Calculated properties

[LAK with a full core hole on r2SCAN geometries] a-InGaZnO4 (low density, 5.53 g/cc), O atom (neighbours Zn at 1.95 Å (which has 3 O), Zn at 1.95 Å (4 O), In at 2.08 Å (5 O); 3.38 Å from the defect) at an O vacancy (charge 0; the missing O was bonded to 1 In, 1 Ga and 2 Zn; nearest metals In at 1.9 Å, Zn at 2.0 Å, Zn at 2.2 Å, Ga at 2.3 Å and Zn at 3.6 Å), 1 eV broadening applied, energy calibrant: measured ZnO peak (remark: such values missed their lab check; a learned potential made the glass): O K-edge absorption threshold (taken at a cross-section of 0.25 Mb) = 530.85 eV, O K-edge XAS centroid (528–548 eV) = 538.08 eV, location of the 1st of 3 maxima in the O K-edge absorption cross-section = 533.3 eV, O K-edge absorption peak energy (2nd of 3 peaks) = 537.4 eV, energy position of peak 3 of 3 in the O K-edge absorption spectrum = 545.9 eV
[LAK with a full core hole on r2SCAN geometries] amorphous In-Ga-Zn oxide (In:Ga:Zn = 3:2:1), O atom (neighbours Ga at 1.83 Å (which has 4 O), In at 2.10 Å (6 O), In at 2.20 Å (6 O)), defect-free, quenched sample 2, 1 eV broadening, energy scale calibrated to ZnO's measured peak (remark: such values missed their lab check; a learned potential made the glass): O K-edge absorption threshold (taken at a cross-section of 0.25 Mb) = 531.98 eV, O K-edge XAS centroid (528–548 eV) = 538.13 eV, location of the 1st of 3 maxima in the O K-edge absorption cross-section = 534.1 eV, O K-edge absorption peak energy (2nd of 3 peaks) = 538.3 eV, energy position of peak 3 of 3 in the O K-edge absorption spectrum = 541.2 eV
[LAK with a full core hole on r2SCAN geometries] amorphous Ga-Zn oxide (Ga:Zn = 2:1), O atom (neighbours Ga at 1.80 Å (which has 4 O), Ga at 1.83 Å (4 O)), defect-free, quenched sample 6, 1 eV broadening, energy scale calibrated to ZnO's measured peak (remark: such values missed their lab check; a learned potential made the glass): O K-edge absorption threshold (taken at a cross-section of 0.25 Mb) = 531.89 eV, O K-edge XAS centroid (528–548 eV) = 538.40 eV, location of the 1st of 2 maxima in the O K-edge absorption cross-section = 533.7 eV, O K-edge absorption peak energy (2nd of 2 peaks) = 536.9 eV
[r2SCAN with half a core hole] amorphous In-Ga-Zn-O (In:Ga:Zn = 10:1:1), O atom (neighbours In at 2.06 Å (which has 5 O), In at 2.10 Å (5 O), In at 2.17 Å (5 O); 2.54 Å from the defect) at an O vacancy (charge 0; the missing O was bonded to 3 In and 1 Ga; nearest metals Ga at 1.5 Å, In at 2.2 Å, In at 2.2 Å, In at 2.8 Å and In at 3.6 Å), 1 eV broadening applied, energy calibrant: measured ZnO peak (remark: such values missed their lab check; a learned potential made the glass; the structure isn't a minimum in HSE06; includes a lasting rearrangement of the glass): O K-edge absorption threshold (taken at a cross-section of 0.25 Mb) = 530.60 eV, O K-edge XAS centroid (528–548 eV) = 538.01 eV, location of the 1st of 3 maxima in the O K-edge absorption cross-section = 532.0 eV, O K-edge absorption peak energy (2nd of 3 peaks) = 535.0 eV, energy position of peak 3 of 3 in the O K-edge absorption spectrum = 539.9 eV
[r2SCAN with a full core hole] amorphous In-Ga-Zn oxide (In:Ga:Zn = 1:4:1), O atom (neighbours Ga at 1.80 Å (which has 4 O), In at 2.03 Å (5 O)), defect-free, quenched sample 2, 1 eV broadening, energy scale calibrated to ZnO's measured peak (remark: such values missed their lab check; a learned potential made the glass): O K-edge absorption threshold (taken at a cross-section of 0.25 Mb) = 531.25 eV, O K-edge XAS centroid (528–548 eV) = 538.32 eV, location of the 1st of 3 maxima in the O K-edge absorption cross-section = 533.9 eV, O K-edge absorption peak energy (2nd of 3 peaks) = 536.4 eV, energy position of peak 3 of 3 in the O K-edge absorption spectrum = 538.6 eV
[r2SCAN with a full core hole] In-Zn-O in the amorphous phase (In:Zn at. ratio 5:1), O atom (neighbours In at 2.07 Å (which has 5 O), In at 2.07 Å (5 O), In at 2.14 Å (5 O)), pristine, quenched model 2, 1 eV broadening, energies calibrated against the measured ZnO peak (remark: such values missed their lab check; a learned potential made the glass): O K-edge absorption threshold (taken at a cross-section of 0.25 Mb) = 531.44 eV, O K-edge XAS centroid (528–548 eV) = 538.20 eV, location of the 1st of 3 maxima in the O K-edge absorption cross-section = 533.2 eV, O K-edge absorption peak energy (2nd of 3 peaks) = 537.8 eV, energy position of peak 3 of 3 in the O K-edge absorption spectrum = 543.3 eV
[r2SCAN with a full core hole] amorphous In-Ga-Zn-O (In:Ga:Zn = 2:3:1), O atom (of a hydroxyl; neighbours Ga at 1.88 Å (which has 4 O), In at 2.15 Å (6 O); H at 0.988 Å; 0.99 Å from the defect) at interstitial H (charge +1; as a hydroxyl; nearest metals Ga at 2.4 Å, In at 2.5 Å, Ga at 2.5 Å, Ga at 2.8 Å and Ga at 3.0 Å), 1 eV broadening applied, energy calibrant: measured ZnO peak (remark: such values missed their lab check; a learned potential made the glass; includes a lasting rearrangement of the glass): O K-edge absorption threshold (taken at a cross-section of 0.25 Mb) = 533.77 eV, O K-edge XAS centroid (528–548 eV) = 539.46 eV, location of the 1st of 2 maxima in the O K-edge absorption cross-section = 535.5 eV, O K-edge absorption peak energy (2nd of 2 peaks) = 538.2 eV
[r2SCAN with half a core hole] In-Ga-O in the amorphous phase (In:Ga at. ratio 3:1), O atom (neighbours In at 2.03 Å (which has 6 O), In at 2.09 Å (5 O), In at 2.16 Å (6 O)), pristine, quenched model 7, 1 eV broadening, energies calibrated against the measured ZnO peak (remark: such values missed their lab check; a learned potential made the glass): O K-edge absorption threshold (taken at a cross-section of 0.25 Mb) = 531.12 eV, O K-edge XAS centroid (528–548 eV) = 538.14 eV, location of the 1st of 3 maxima in the O K-edge absorption cross-section = 533.2 eV, O K-edge absorption peak energy (2nd of 3 peaks) = 537.9 eV, energy position of peak 3 of 3 in the O K-edge absorption spectrum = 542.2 eV
[r2SCAN with half a core hole] In-Ga-O in the amorphous phase (In:Ga at. ratio 1:5), O atom (neighbours Ga at 1.88 Å (which has 4 O), Ga at 2.08 Å (6 O), In at 2.25 Å (6 O), In at 2.40 Å (6 O)), pristine, quenched model 2, 1 eV broadening, energies calibrated against the measured ZnO peak (remark: such values missed their lab check; a learned potential made the glass): O K-edge absorption threshold (taken at a cross-section of 0.25 Mb) = 532.22 eV, O K-edge XAS centroid (528–548 eV) = 538.66 eV, location of the 1st of 3 maxima in the O K-edge absorption cross-section = 534.3 eV, O K-edge absorption peak energy (2nd of 3 peaks) = 538.0 eV, energy position of peak 3 of 3 in the O K-edge absorption spectrum = 540.9 eV
[r2SCAN with a full core hole] Ga-Zn-O in the amorphous phase (Ga:Zn at. ratio 1:2), O atom (of a hydroxyl; neighbours Ga at 1.94 Å (which has 5 O), Ga at 2.03 Å (6 O), Zn at 2.10 Å (4 O); H at 0.973 Å; 0.97 Å from the defect) at interstitial H (charge +1; as a hydroxyl; nearest metals Ga at 2.5 Å, Zn at 2.6 Å, Zn at 2.7 Å, Ga at 2.8 Å and Zn at 3.0 Å), 1 eV broadening applied, energy calibrant: measured ZnO peak (remark: such values missed their lab check; a learned potential made the glass; includes a lasting rearrangement of the glass): O K-edge absorption threshold (taken at a cross-section of 0.25 Mb) = 534.15 eV, O K-edge XAS centroid (528–548 eV) = 540.01 eV, location of the 1st of 3 maxima in the O K-edge absorption cross-section = 536.3 eV, O K-edge absorption peak energy (2nd of 3 peaks) = 541.1 eV, energy position of peak 3 of 3 in the O K-edge absorption spectrum = 543.9 eV
[r2SCAN with half a core hole] amorphous Ga2O3, O atom (neighbours Ga at 1.90 Å (which has 4 O), Ga at 1.94 Å (4 O), Ga at 1.98 Å (5 O); 1.47 Å from the defect) at an O vacancy (charge +2; the missing O was bonded to 4 Ga; nearest metals Ga at 2.1 Å, Ga at 2.1 Å, Ga at 2.3 Å, Ga at 2.4 Å and Ga at 3.1 Å), 1 eV broadening, energy scale calibrated to ZnO's measured peak (remark: such values missed their lab check; a learned potential made the glass): O K-edge absorption threshold (taken at a cross-section of 0.25 Mb) = 532.68 eV, O K-edge XAS centroid (528–548 eV) = 539.11 eV, location of the 1st of 3 maxima in the O K-edge absorption cross-section = 534.6 eV, O K-edge absorption peak energy (2nd of 3 peaks) = 539.1 eV, energy position of peak 3 of 3 in the O K-edge absorption spectrum = 543.2 eV
[LAK with a full core hole on r2SCAN geometries] amorphous In-Zn oxide (In:Zn = 2:1), O atom (neighbours Zn at 2.00 Å (which has 4 O), In at 2.19 Å (6 O), In at 2.27 Å (6 O), In at 2.28 Å (6 O)), defect-free, quenched sample 6, 1 eV broadening, energy scale calibrated to ZnO's measured peak (remark: such values missed their lab check; a learned potential made the glass): O K-edge absorption threshold (taken at a cross-section of 0.25 Mb) = 531.56 eV, O K-edge XAS centroid (528–548 eV) = 538.12 eV, location of the 1st of 2 maxima in the O K-edge absorption cross-section = 533.6 eV, O K-edge absorption peak energy (2nd of 2 peaks) = 537.2 eV